First-principles data

Ta-doped 2H-WSe2 (P63/mmc, 12.5% of W sites substituted, 2.0×10²¹ cm⁻³), bulk layered material, ordered neutral dopants, lattice constants fixed at pristine r2SCAN+rVV10 values, SOC neglected by LAK on r2SCAN+rVV10 geometries (remark: not checked against measurements) => energy of the conduction valley at 0.25 of the way from K to H relative to the band edge (undoped host) 0.263 eV, change on doping in the energy of the conduction valley at 0.25 of the way from K to H relative to the band edge 0.044 eV, depth of the valence valley at K below the valence band edge (undoped host) 0.223 eV, change on doping in the depth of the valence valley at K below the valence band edge 0.067 eV
gas-phase reaction GaEt → Ga + Et by CCSD(T)//PBE0-D3(BJ) (remark: not checked against measurements) => bond dissociation enthalpy at 298 K 236.8 kJ/mol
ZrO2, polar orthorhombic Pca21 structure, O sublattice 3.12% vacant with no charge compensation, (111) film, biaxial misfit strain 0%, Zr32O62 computational cell, one domain, axis 1 longest, P defined relative to fluorite and pointing along axis 3 by r²SCAN (remark: not checked against measurements) => piezoelectric constant e33 -1.81 C/m², piezoelectric constant e31 -1.68 C/m², piezoelectric constant e32 -1.81 C/m², piezoelectric constant e15 -0.26 C/m², piezoelectric constant e24 0.72 C/m²
amorphous ternary In-Sn-O oxide, In:Sn = 1:1 by atom count by HISS (remark: a learned potential made the glass; not checked against measurements; larger cells give narrower gaps) => computed gap with tail states 3.02 eV
hydroxylated α-Al2O3(0001), with 15.3 bridging OH per nm², band of the bend of OH bonded to two Al and Hf (mixed with the rock of CH3 bonded to O; the highest in wavenumber of 3 such; one mode per cell) at the reacting site after the step O-H* + Hf(MeCp)2Me(OMe) → O-Hf(MeCp)2(OMe)* + CH4, 1.4 nm² cell by PBEsol (remark: such values missed their lab check in r2SCAN+rVV10; the product may have lower forms) => harmonic wavenumber 1116 cm-1
electron-impact ion-pair formation of Ru⁺ and F⁻ from gas-phase RuF by r2SCAN-D4//ωB97X-D3(BJ) (remark: not checked against measurements; an atom's spin-orbit lowering may be too small) => thermochemical threshold energy at 0 K 8.61 eV
single Ru adatom on the Cu_0.75Pt_0.25 top layer of Cu(100) by RPBE (remark: the same calculation in r2SCAN+rVV10 missed its lab check on metal adatoms; the adatom is metastable, as it's lower once it enters or rearranges the surface; the added element's arrangement is assumed) => adsorption energy from the free atom (negative if bound) -3.337 eV
decomposition of adsorbed cyclo[CCHCHCHCH] to adsorbed cyclo[CCCHCHCH] and adsorbed H on Si-terminated PtSi(011) (cell axes b < a < c) by harmonic transition-state theory on rev-vdW-DF2 (remark: this method missed its lab check on barriers) => log10 of the forward rate constant in s⁻¹ (200 °C) 0.5, log10 of the forward rate constant in s⁻¹ (300 °C) 2.7, log10 of the forward rate constant in s⁻¹ (400 °C) 4.2, log10 of the backward rate constant in s⁻¹ (300 °C, per site at unit coverages) 2.3